Computed values

Q: What does r²SCAN give for Al substituting for Cu at the asymmetric 37° grain boundary (-4 -3 5)/(-1 0 1) in θ-CuAl2 (areal antisite concentration of 6.94 nm⁻², lowest-energy geometry obtained) (remark: not checked against measurements; a lower structure may exist)?
A: The total segregation energy divided by the number of antisite atoms (from substitutional sites in bulk CuAl$_{2}$, negative if bound) is -0.29 eV.